{"compound": "lead bismuth oxyiodide (PbBiO₂I)", "space_group": "P4/mmm", "system": "temperature: 300, doping: 20", "method": "scattering in proportion to the density of states in r2SCAN with spin-orbit coupling", "Seebeck coefficient with 10²⁰ electrons per cm³ at 300 K, with scattering in proportion to the density of states [μV/K]": -33, "Seebeck coefficient with 10²⁰ holes per cm³ at 300 K, with scattering in proportion to the density of states [μV/K]": 175}
{"compound": "Cs2MgGe4", "space_group": "F-43m", "system": "temperature: 300, doping: 20", "method": "scattering in proportion to the density of states in r2SCAN with spin-orbit coupling", "Seebeck coefficient with 10²⁰ electrons per cm³ at 300 K, with scattering in proportion to the density of states [μV/K]": -32, "Seebeck coefficient with 10²⁰ holes per cm³ at 300 K, with scattering in proportion to the density of states [μV/K]": 388}